[r²SCAN] Sc3Ni (space group Immm): interband ε2 (0.5 eV) = 37, interband ε2 (0.75 eV) = 40, interband ε2 (1 eV) = 23, interband ε2 (1.25 eV) = 17, interband ε2 (1.5 eV) = 14, interband ε2 (2 eV) = 13
[r²SCAN] ScTi4N5 (space group #71): interband ε2 (3 eV) = 2.7, interband ε2 (5 eV) = 8.4
[r²SCAN] Nb12PtIn3 (space group #47): interband ε2 (0.5 eV) = 141, interband ε2 (0.75 eV) = 64, interband ε2 (1 eV) = 46, interband ε2 (1.25 eV) = 41, interband ε2 (1.5 eV) = 36, interband ε2 (2 eV) = 31
[r²SCAN+rVV10] SnNb4Se8 (space group #12): interband ε2 (0.5 eV) = 8.0, interband ε2 (0.75 eV) = 6.4, interband ε2 (1 eV) = 3.4, interband ε2 (1.25 eV) = 4.4, interband ε2 (1.5 eV) = 5.5, interband ε2 (2 eV) = 7.1
[r²SCAN] Ag2InGa6 (space group #12): interband ε2 (3 eV) = 9.1, interband ε2 (5 eV) = 2.5
[r²SCAN] Th3AlC3 (space group #123): interband ε2 (0.5 eV) = 29, interband ε2 (0.75 eV) = 26, interband ε2 (1 eV) = 26, interband ε2 (1.25 eV) = 15, interband ε2 (1.5 eV) = 15, interband ε2 (2 eV) = 14
[r²SCAN] Y3Mg3Pt2Au (space group P-62m): interband ε2 (0.5 eV) = 78, interband ε2 (0.75 eV) = 52, interband ε2 (1 eV) = 40, interband ε2 (1.25 eV) = 26, interband ε2 (1.5 eV) = 14, interband ε2 (2 eV) = 20
[r²SCAN] La2Ni3CuAs4 (space group P-4m2): interband ε2 (3 eV) = 12, interband ε2 (5 eV) = 8.2
[r²SCAN] PdPt2In2 (space group #15): interband ε2 (0.5 eV) = 76, interband ε2 (0.75 eV) = 45, interband ε2 (1 eV) = 32, interband ε2 (1.25 eV) = 29, interband ε2 (1.5 eV) = 23, interband ε2 (2 eV) = 15
[r²SCAN] Mg4Ag3Sn (space group #166): interband ε2 (3 eV) = 6.4, interband ε2 (5 eV) = 2.3
[r²SCAN+U] BaLa3Mn4O12 (space group Im-3m): interband ε2 (0.5 eV) = 3.6, interband ε2 (0.75 eV) = 2.9, interband ε2 (1 eV) = 2.9, interband ε2 (1.25 eV) = 3.3, interband ε2 (1.5 eV) = 4.1, interband ε2 (2 eV) = 3.2
[r²SCAN] Y2PdZn2 (space group #12): interband ε2 (0.5 eV) = 94, interband ε2 (0.75 eV) = 64, interband ε2 (1 eV) = 44, interband ε2 (1.25 eV) = 35, interband ε2 (1.5 eV) = 23, interband ε2 (2 eV) = 12